DFT results

We ran DD-PBE0 on HSE06 geometries on the complex formed by Sc at the Si position and a Si antisite on the C site in 4H-SiC (4H polytype, charge 0, spin 1/2, on the quasi-cubic site of C and the quasi-cubic site of Si, about C3v symmetry, nucleus: C with 4 Si at 1.96 to 1.99 Å and 1 Sc at 2.28 Å, 4.81 Å from the atom with the most spin) and found that its isotropic ¹³C hyperfine coupling a is -0.31 MHz, its axial ¹³C hyperfine coupling b (A∥ = a + 2b) is 1.55 MHz and its net spin on the atom (in its Voronoi cell) is 0.011 electrons.
When a Mn interstitial defect in zinc-blende ZnS [F-43m] is calculated with r2SCAN with HSE06 band edges (remark: a lower state may be missing; such peaks were too low in GaN), the emission peak if radiative (hole capture at charge +1) is 1.16 eV.
When Ir at the Al position in ordered Ga$_{0.875}$Al$_{0.125}$As [F-43m] (atomically ordered alloy) is calculated with DD-RSH-CAM, the distance from the Ir atom to its nearest neighbour, As (charge +2) is 2.35 Å, the displacement of the Ir atom from the lattice site (charge +2) is 0.06 Å, the distance from the Ir atom to its nearest neighbour, As (charge +1) is 2.36 Å, the displacement of the Ir atom from the lattice site (charge +1) is 0.02 Å, the distance from the Ir atom to its nearest neighbour, As (charge 0) is 2.36 Å and the displacement of the Ir atom from the lattice site (charge 0) is 0.17 Å.
We ran HSE06 (partly with r2SCAN force constants) + T-matrix on oxygen vacancies in baddeleyite (ZrO$_{2}$) (threefold O site, neutral) (remark: not checked against measurements; the change in the bonds probably reaches beyond the atoms calculated; the host's anharmonic force constants fit less well than usual; a lower structure may have been missed; this charge state may not be the stable one) and found that its lowest resonant phonon-scattering frequency (sharp or broad, from the scattering phase shifts) is 7.1 THz.
We ran r2SCAN+rVV10 on the etch step *PH2 + *PH → *P + PH3(g) (PH3 forming from PH2 and a neighbouring PH; once the site has reacted with 3 HF) on clean InP(110) slab (1.47 nm² slab cell) (remark: the initial surface may have a lower form; the reference surface relaxed to a lower form) and found that its zero-point correction to the reaction energy (to the separated products) is -0.09 eV.
We ran HSE06 on oxygen vacancy near the a-La$_{2}$O$_{3}$/a-SiO$_{2}$ interface (3.3 Å deep in a-SiO$_{2}$ from interface 1, bonded to 2 Si, for E$_{F}$ at the valence band edge of a-La$_{2}$O$_{3}$ and O$_{2}$ molecules as the reservoir) (remark: one site in one model; not checked against measurements) and found that its formation energy (charge +2) is 4.60 eV, its formation energy (charge +1) is 5.73 eV, its formation energy (charge 0) is 6.00 eV and its formation energy (charge -1) is 10.25 eV.
We ran r2SCAN with semicore states on a Zn atom (bonded to 4 O at 1.90 to 2.02 Å) in amorphous indium zinc oxide with an atomic In:Zn ratio of 1:2 (quenched structure 3, no defects) (remark: such values missed their lab check; a learned potential made the glass) and found that its quadrupole coupling C_Q of ⁶⁷Zn is -10.7 MHz.
When HCOOH(ads) → HCOO(ads) + H(ads) on MeCp-covered Ir(211) (1.6 MeCp/nm²) (slab cell with a surface area of 1.82 nm²) is calculated with harmonic transition-state theory on RPBE//rev-vdW-DF2, the log10 of the forward rate constant in s⁻¹ (200 °C) is 12.7, the log10 of the forward rate constant in s⁻¹ (300 °C) is 12.8, the log10 of the forward rate constant in s⁻¹ (400 °C) is 12.8 and the log10 of the backward rate constant in s⁻¹ (300 °C, per site at unit coverages) is 2.1.
When layered hexagonal (held flat) Al0.67Sc0.33N with Zn on 8.33% of the cation sites and O on 8.33% of the anion sites (stress-free, one quasi-random Al28Sc16Zn4N44O4 cell) is calculated with r2SCAN (remark: the same calculation in HSE06 missed its lab check), the computed band gap (counting any defect levels) is 1.98 eV.
When GaN (P63mc) with Y on 2.78% of the Ga sites (1.2×10²¹ cm⁻³) (periodic array of neutral dopants, at the undoped r2SCAN lattice, no spin-orbit coupling) is calculated with TASK on r2SCAN geometries (remark: not checked against measurements), the band velocity relative to the undoped band's (corrected for the array's band folding, conduction band, at the level that one electron per dopant would reach) is 1, the spectral weight kept by the unfolded band (conduction band, at the level that one electron per dopant would reach) is 96 %, the share of the band on Y (conduction band, at the level that one electron per dopant would reach) is 0.9 % and the share of the band on the replaced atom before doping (conduction band, at the level that one electron per dopant would reach) is 1.0 %.
We ran r2SCAN ΔSCF on r2SCAN+rVV10 geometries on a Si atom (in a molecule with no bond to the surface; bonded to 4 C) of intact adsorbed SiMe4 on clean surface of InGaZnO$_{4}$ in the amorphous phase (0.86 nm⁻² coverage) (remark: its lab check passed, but had no case like this; one small patch, and a learned potential made the glass) and found that its core-level Si 2p3/2 binding energy (from the vacuum level of the adsorbate-free surface, calibrated to one measured line) is 106.19 eV.
We ran LC-ωPBE on a Si dangling bond (backed by two Si and one O) near the interface of Al2O3/SiO2 on Si(001) (0.5 Å into the Si from interface 1, the upper (001) face of Si against SiO2, total charge 0, reaction: Si• + H2 → Si-H + H) (remark: one path at one site in one model; the same calculation in HSE06 missed its lab check) and found that its reaction energy from separated reactants to separated products is 0.79 eV.
We ran ωB97M-V//r2SCAN+rVV10 on Ta(NtBu)(NEt2)3 adsorbed on Ge(100)-(2×1), with one OH and one H on each dimer, and every OH on the same side of the row (coverage 0.39 per nm², reacted: TaC16H40N4 (with H from the surface, on O)) (remark: not checked against measurements; other products may be lower) and found that its reactive adsorption energy from the gas (negative if exothermic) is -1.98 eV.
We ran PBEsol on a single W adatom on the Ta(110) surface alloy with 25 at.% Mn in the outermost layer (remark: a lower site may have been missed; the clean slab's structure differs between functionals; the added element's arrangement is assumed) and found that its energy change on exchange with a surface atom is -0.420 eV.
When a Zn atom (bonded to 4 O; 3.95 Å from the defect) at interstitial H (charge -1; as H on metal; nearest metals Zn at 1.6 Å, Zn at 1.7 Å, In at 3.1 Å, In at 3.4 Å and Zn at 3.4 Å) in a-InGaZnO (In:Ga:Zn = 5:1:6) is calculated with r2SCAN (remark: such values missed their lab check; a learned potential made the glass; usually not the lowest form at this charge; includes a lasting rearrangement of the glass), the quadrupole coupling C_Q of ⁶⁷Zn is -22.4 MHz and the field-gradient asymmetry η is 0.88.
We ran r2SCAN on an O atom (bonded to 3 In; 3.66 Å from the defect) at an O vacancy (charge +2; the missing O was bonded to 4 In; nearest metals In at 2.0 Å, In at 2.3 Å, In at 2.5 Å, In at 2.6 Å and In at 3.1 Å) in a-InGaZnO (In:Ga:Zn = 4:1:1) (remark: such values missed their lab check; a learned potential made the glass; includes a lasting rearrangement of the glass) and found that its quadrupole coupling C_Q of ¹⁷O is 2.57 MHz and its field-gradient asymmetry η is 0.67.